We ran ωB97M-V//r2SCAN+rVV10 on the reaction H* → H(g) (desorption of a radical) at a surface C atom at a step's edge on H-covered 4H-SiC(0001) with bilayer steps (2.62 nm² cell) (remark: not checked against measurements) and found that its ΔE$_{des}$ is 4.68 eV.
When the reaction Cl* → Cl(g) (desorption of a radical) at a surface Si atom on otherwise H-terminated 4H-SiC(0001) (H on an adjacent Si, 0.98 nm² surface cell) is calculated with ωB97M-V//r2SCAN+rVV10 (remark: not checked against measurements), the ΔE$_{des}$ is 5.12 eV.